Simulation summary

| Formula | Space group | Functional | Remark | Density of states within about 0.4 eV of the Fermi energy [states/eV per atom] |
|---|---|---|---|---|
| Ti<sub>2</sub>CN | Pmmm | rSCAN | - | 0.303 |
| Mo<sub>6</sub>IrAu | Pm-3 | GGA-PBEsol | doubtful: the average over energy may be far from the value at the Fermi level itself, and can even change the other way | 1.035 |